DFT results

| formula | space group | case | method | remark | magnetic moment [μ_B/atom] | measured |
|---|---|---|---|---|---|---|
| LuMn2Sb2 | P-3m1 | - | vdW-DF2 | - | 0.00 | - |
| Co3NiRu4 | Im-3m | - | WC | - | 0.66 | - |
| CeAu2Al | Fm-3m | on the lattice of CeAu2In | r2SCAN | - | 0.26 | - |
| MnCu2Ga | P4/mmm | - | r²SCAN+rVV10 | not the ground state | 0.90 | - |
| TbOs2Si2 | I4/mmm | - | LDA | - | 0.00 | - |
| antiperovskite Mn4N | - | 6 GPa | AM05 | - | 0.31 | Mn4N (Pm-3m) at ambient pressure: saturation moment per atom 0.234 μB (4.2 K, ferromagnetic component, neutron diffraction) |
| CoAlF6 | R-3 | - | PBEsol | - | 0.50 | - |
| Co5NiPt3 | P31m | - | r²SCAN+rVV10 | - | 1.22 | - |